1. Ti [P6_3/mmc], close-packed steps (A and B in turn) on the (0001) surface, unreconstructed monolayer-high steps modeled by a (0 1 -1 11) vicinal slab with 13.8 Å terraces, mean value for the two steps that alternate: LDA on rescaled PBEsol geometries (remark: such dipoles came out smaller than the few measured ones) dipole moment per step-edge period μ_step (positive for a work function decrease) 0.373 D
2. amorphous In-Ga oxide (In:Ga = 1:5), Ga atom (neighbours O at 1.81, 1.84, 1.85 and 1.88 Å; nearest metal Ga at 2.99 Å; 2.52 Å from the defect) at interstitial H (charge +1; as a hydroxyl; nearest metals Ga at 2.3 Å, Ga at 2.5 Å, Ga at 2.7 Å, In at 2.9 Å and In at 3.1 Å): r²SCAN (remark: not checked against measurements; a learned potential made the glass; without the cell's charged background, about 0.2 eV higher per unit of positive charge; with the core hole its sign may differ) Ga 1s BE shift (initial state only) vs. mean Ga BE of the defect-free film -0.04 eV, defect-induced initial-state shift in the Ga 1s binding energy of the same atom 0.47 eV
3. amorphous Ga2O3, O atom (bonded to 3 Ga; 3.39 Å from the defect) at interstitial H (charge -1; as a hydroxyl; nearest metals Ga at 2.4 Å, Ga at 2.5 Å, Ga at 2.8 Å, Ga at 3.0 Å and Ga at 3.0 Å): r²SCAN (remark: not checked against measurements; a learned potential made the glass; metals trap two of the electrons; includes a lasting rearrangement of the glass; without the cell's charged background, about 0.2 eV higher per unit of positive charge; with the core hole its sign may differ) O 1s BE shift (initial state only) vs. mean O BE of the defect-free film 0.96 eV, defect-induced initial-state shift in the O 1s binding energy of the same atom 0.78 eV
4. amorphous In-Zn oxide (In:Zn = 1:3), O atom (bonded to 1 In and 2 Zn; 2.72 Å from the defect) at interstitial H (charge +1; as a hydroxyl; nearest metals Zn at 2.2 Å, Zn at 2.5 Å, In at 2.7 Å, In at 2.8 Å and Zn at 2.8 Å): r²SCAN (remark: not checked against measurements; a learned potential made the glass; without the cell's charged background, about 0.2 eV higher per unit of positive charge; with the core hole its sign may differ) O 1s BE shift (initial state only) vs. mean O BE of the defect-free film -0.16 eV, defect-induced initial-state shift in the O 1s binding energy of the same atom 0.08 eV